bare α-quartz SiO2(0001), closed by siloxane bridges, reaction WF6 → WF5* + F* (dissociative adsorption), 1.44 nm² cell by r2SCAN+rVV10 => ΔZPE (adsorbed reactants → transition state) -0.01 eV, zero-point energy correction to the transition-state energy relative to the separated reactants 0.00 eV, zero-point energy correction to the adsorption energy before reaction 0.01 eV
clean Ge(111) 2×2 surface with Ge adatoms, reaction SbH3(g) → SbH2* + H* (dissociative adsorption; SbH2 goes to the Ge adatom and H to the Ge rest atom) at an adatom and the nearest rest atom (bare Ge and bare Ge), 1.66 nm² cell by r2SCAN+rVV10 => zero-point vibrational energy (ZPVE) correction to the barrier height, measured from the adsorbed state -0.05 eV, zero-point energy correction to the transition-state energy relative to the separated reactants -0.04 eV, zero-point energy correction to the adsorption energy before reaction 0.01 eV, change in zero-point energy from the separated reactants to the product 0.06 eV
otherwise clean Si(001)-2×1, reaction SiHCl2* → SiCl2* + H* (decomposition of an adsorbed fragment; the group's H moves to a surface Si atom that is three or more bonds from its site, and its Si atom bonds to a surface Si atom that is bonded to its site) at neighbouring atoms of two dimers in one row (Si-SiHCl2 and Si-H), 2.36 nm² cell by r2SCAN+rVV10 (remark: the reference surface isn't in its lowest form; the reference surface relaxed to a lower form) => zero-point correction to the activation barrier -0.11 eV, ZPE correction to the reaction energy 0.00 eV